amorphous SiO2 surface with an OH density of 4.1 nm⁻², reaction O-H* + Mo(MeCp)(CO)2(NO) → O-Mo(CO)2(NO)* + MeCpH (Mo(MeCp)(CO)2(NO) = dicarbonyl(methylcyclopentadienyl)(nitrosyl)molybdenum) at a full inhibitor layer of acetic acid (bound by AcOH + OH* → C2H3O2* + H2O; 3.4 per nm²), less one molecule per cell,, 1.45 nm² cell, gas at 10 Pa by transition-state theory on rev-vdW-DF2//r²SCAN+rVV10 (remark: not checked against measurements; a higher saddle may lie on the way; an unconfirmed saddle; one patch of a glass that a learned potential made; the slab has a lower form; with estimated vibrations) → log10 of the rate constant of the reaction from the adsorbed state in s⁻¹ (250 °C) -2.6
clean copper (111) surface, reaction Al(iBu)3 → Al(iBu)2* + iBu* (Al(iBu)3 = triisobutylaluminium), 1.48 nm² cell, gas at 10 Pa by transition-state theory on r²SCAN+rVV10 (remark: this method missed its lab check on sticking probabilities; the product can fall back, so it assumes a further step that takes 1 s) → log10 of the net rate per site in s⁻¹, ignoring competing reactions (150 °C) 1.5, log10 of the net rate per site in s⁻¹, ignoring competing reactions (250 °C) 1.4, log10 of the net rate per site in s⁻¹, ignoring competing reactions (350 °C) 1.2, log10 of the net rate per site in s⁻¹, ignoring competing reactions (450 °C) -0.2
pristine (100) surface of TiN, reaction [C4H6O2]H* + RuO4 → [C4H6O2]ORuO2(OH)* at a full inhibitor layer of butanoic acid (bound by nPrCOOH → C4H7O2* + ½ H2; 5.6 per nm²), 1.78 nm² cell by rev-vdW-DF2//r²SCAN+rVV10 (remark: not checked against measurements; an unconfirmed saddle) → transition-state energy (relative to the separated reactants) 0.50 eV
amorphous HfO2 surface with an OH density of 6.7 nm⁻², reaction C6H15Si* + H2O → C6H16OSi + H* at a full inhibitor layer of butyl(dimethylamino)dimethylsilane (bound by SiMe2(nBu)(NMe2) + H* → SiC6H15* + C2H7N; 2.5 per nm²), 1.19 nm² cell by r²SCAN+rVV10 (remark: this method missed its lab check on layers' densities and losses; one patch of a glass that a learned potential made; other bonds change too) → reaction energy (from the separated reactants to the separated products) 1.06 eV, desorption energy of the gaseous product 1.26 eV
clean tungsten (110) surface, reaction CHO2* + H2 → HCOOH + H* at a full inhibitor layer of HCOOH (bound by HCOOH → CHO2* + ½ H2; 7.4 per nm²), 1.48 nm² cell by optB88-vdW//r²SCAN+rVV10 (remark: r2SCAN+rVV10 missed its lab check on layers' densities and losses) → reaction energy (from the separated reactants to the adsorbed products) 0.84 eV, reaction energy (from the separated reactants to the separated products) 1.93 eV, desorption energy of the gaseous product 1.09 eV
clean ruthenium (0001) surface, reaction Ir(acac)3 → C15H20IrO6* + H* (by C-H scission; Ir(acac)3 = tris(acetylacetonato)iridium) at a full inhibitor layer of (dimethylamino)trimethylsilane (bound by SiMe3(NMe2) → SiC5H14N* + ½ H2; 1.9 per nm²), less one molecule per cell,, 1.57 nm² cell by r²SCAN+rVV10 → Bader charge of the reacting Ru atom at the transition state 0.09 e, Bader charge of the reacting C atom at the transition state -0.10 e, Bader charge of the reacting H atom at the transition state -0.05 e
GaN(0001) with a mixed 3:1 OH:H2O termination, one group on every top Ga atom, reaction O-H* + MoF6 → O-MoF5* + HF, 1.05 nm² cell by ωB97M-V//r²SCAN+rVV10 (remark: r2SCAN+rVV10 missed its lab check on barriers; a higher saddle may lie on the way; the polar slab has an unscreened field; the slab has a lower form) → transition-state energy (relative to the separated reactants) -0.99 eV
bare CoSi2(111), ending in a Si-Co-Si trilayer, reaction [C6H6N]* + MoCl5 → Cl* + [C6H6N]MoCl4 at a full inhibitor layer of aniline (bound by aniline → C6H6N* + H*; 3.6 per nm²), 1.10 nm² cell by optB88-vdW//r²SCAN+rVV10 (remark: not checked against measurements; an unconfirmed saddle) → transition-state energy (relative to the separated reactants) 0.56 eV